First-principles data

[DFT (LDA)] BiCsTe₂ [R3m, rhombohedral]: mean electron mass = 0.14 m_e
[hybrid DFT (HSE06)] MnZn₆O₈ [Fm3̄m, cubic]: computed band gap = 3.2 eV
[SevenNet-0 (machine-learned potential)] Hg3Zn3Se5Te [P3m1] (remark: without LO-TO splitting): top optical phonon = 192 cm-1
[DFT (PBEsol)] Rh3Ni [R-3m], on the lattice of Co3Ni: computed band gap = 0.0 eV